## Mg2Zn3Se5 (space group I-4m2), (100) surface, 8.1 Å film
HISS results
ionization energy: 6.92 eV

## RaCrS2 (space group P4/nmm)
PBEsol results
a-axis length: 4.597 Å
unit-cell edge length c: 9.097 Å

## Ti3GaAl2 (space group C2/m), (100) surface, 8.4 Å film
r2SCAN results
average nearest-neighbor distance: 2.766 Å
distance between the top and bottom atomic planes of the slab: 7.143 Å
minimum interatomic distance: 2.727 Å

## BaMgAu2Zn (space group I-4m2), (100) face, 6.5 Å film
r2SCAN+SOC results
D(E) averaged from about 0.2 eV below to about 0.2 eV above EF: 0.384 states/eV per atom